First-principles data

* H-decorated C_O defect in the near-interface region of a-Al2O3 on bixbyite In2O3(001), located in bixbyite-type In2O3 at a distance of 2.5 Å from interface 1: TASK (remark: one site in one model; shallow levels aren't counted; the passivant doesn't stay bonded at the defect; includes a wider rearrangement of the stack; its depth differs with its charge) thermodynamically stable charge state q at EF = Ev of bixbyite In2O3 7 e, ground-state defect charge q for εF at the conduction-band minimum of In2O3 (bixbyite) -1 e